PBE0@PBE predicts that a (010) slab of ditantalum pentoxide (Ta2O5) (Cmmm, #65) (thickness t = 13.1 Å) has an electron affinity χ of 3.8 eV. When Ta2O5 (phase not stated) is measured, the electron affinity is 3.3 eV.
optB88-vdW predicts that a sheet of LuScO2Br2 (P4mm, #99) (number of layers: 1) (remark: doubtful) has an ionization potential (IP) of 7.7 eV.
r2SCAN+rVV10 predicts that LiMg2Ga (Fm-3m, #225) (remark: doubtful: the k-mesh, or the interpolation on it, may be too coarse) has a DOS within ~0.4 eV of EF of 0.175 states/eV per atom.
DFT-PBE predicts that a (100) slab of LaPd2Ge2 (I4/mmm, #139) (thickness t = 4.4 Å) has a WF of 4.0 eV.
DFT-PBEsol predicts that a Si-for-B substitution (SiB) in tungsten tetraboride (WB4) (Immm, #71) (doped at 1 in 32, biaxially strained by +1.5% in the (001) plane) has an energy of substitution of 1.0 eV.
DFT-PBE gives a (11-20) slab of Ga3SbAs2 (P3m1, #156) (thickness t = 4.2 Å) an electron affinity χ of 3.8 eV.
DFT-HSE06 gives Pb substituting for Al (site 3 of 3) in GaAlAs2 (P3m1) (1 in 12) (remark: doubtful: a missing or small moment may come from starting with too little spin, or none) a calculated largest gap near EF of 0.370 eV, a calculated energy gap between occupied and unoccupied states of 0.000 eV, a total magnetic moment per cell of 0.000 μB and a max. atomic spin moment ms of 0.000 μB.
DFT-PBE predicts that a (100) slab of Fe3Co2Ni (Cmmm, #65) (thickness t = 5.8 Å) has a WF of 4.8 eV.
DFT (LDA) gives a (11-20) film of RbSrCO3F (≈8 Å thick, O → Se substitution at the outermost O sites) an electron affinity χ of 2.7 eV.
DFT-r2SCAN gives a neutral Li interstitial in Sn2GeSiO8 (Cmm2) (24-atom cell, from the pure elements) a formation energy E_f of 0.2 eV.
DFT-PBEsol gives a (001) slab of distrontium copper trioxide (Sr2CuO3) (Immm, #71) (thickness t = 12.5 Å) (remark: doubtful) a DOS within ~0.2 eV of EF of 0.113 states/eV per atom.
DFT-PBEsol gives a (0001) slab of A-type dicerium trioxide (thickness t = 5.9 Å) a DOS spin polarization near EF of 99.20 % and a max. atomic spin moment ms of 0.919 μB.
DFT-PBEsol gives a sheet of InGaSe2 an ionization potential (IP) of 5.9 eV.
DFT-PBE gives HgMg4ZnS4Se2 (Cm) an electron effective mass m* of 0.21 m_e.
DFT-r2SCAN gives Ge3C (P3m1) a DOS within ~0.4 eV of EF of 0.115 states/eV per atom.
DFT-PBE gives a (11-20) slab of TiTaC2 (R-3m, #166) (thickness t = 6.2 Å) a WF of 3.7 eV.
DFT-PBE predicts that the (001) surface of Ta2NbC3 (I4/mmm) (6.7 Å film) has a WF of 3.6 eV.
r2SCAN+rVV10 predicts that a (110) slab of LaPtGe (I41md, #109) (thickness t = 4.6 Å) has a WF of 3.1 eV.
HSE06@PBE gives a sheet of t-barium tin tetrafluoride (number of layers: 1) an ionization potential (IP) of 6.4 eV.
DFT-r2SCAN predicts that a (0001) film of Fe3Co2 (about 8 Å thick ({111} on the underlying cubic axes), with Mn for the outermost Co) has a magnetization M of 2.9 μ_B/atom.
DFT-PBEsol predicts that a (001) slab of Pt3Pd2 (C2/m, #12) (thickness t = 13.1 Å) has a mean nearest-neighbour (NN) spacing of 2.695 angstrom, a film thickness t from the outermost nuclear positions of 11.99 angstrom and a closest atom–atom distance of 2.651 angstrom.
PBE+D3(BJ) gives Bi6Sb2SeSTe10 (P1) a ΔE_mix vs. Cm Bi3SbSeTe5 and Cm Bi3SbSTe5 of 0.065 meV/atom.
DFT-PBE predicts that the (10-10) surface of TiMoN2 (P-3m1) (9.8 Å film) has a WF of 4.2 eV.
r2SCAN+rVV10 predicts that a sheet of cadmium diiodide (CdI2) (R3m, #160) (layer count 3) has an ionization potential (IP) of 6.6 eV.